{"compound": "trigonal Pt2Ni7", "space_group": "P-31m, No. 162", "method": "DFT (r2SCAN)", "magnetization M [μB per atom]": 0.65}
{"compound": "cubic Cr2As", "space_group": "Fm-3m, No. 225", "method": "LDA+U+SOC", "remark": "not the ground state", "magnetization M [μB per atom]": 2.23}
{"compound": "orthorhombic Co3Ge", "space_group": "Cmcm, No. 63", "system": "AFM, alternating (001) planes", "method": "SOGGA11", "magnetization M [μB per atom]": 0.00}
{"compound": "tetragonal Mg3Au4Co", "space_group": "I4/mmm, No. 139", "method": "DFT (PBEsol)", "magnetization M [μB per atom]": 0.20}
{"compound": "trigonal AgRuF6", "space_group": "P-31c, No. 163", "method": "DFT (r2SCAN)", "magnetization M [μB per atom]": 0.38}
{"compound": "orthorhombic MoCuO4", "space_group": "Cmcm, No. 63", "system": "uniaxially strained by +2.4% along [100]", "method": "hybrid DFT (HSE06)", "magnetization M [μB per atom]": 0.17}
{"compound": "MgCrF5", "space_group": "C2/c", "method": "DFT (PBEsol)", "magnetization M [μB per atom]": 0.43}
{"compound": "PtNiPb2O6", "space_group": "R3", "method": "mTASK", "magnetization M [μB per atom]": 0.20}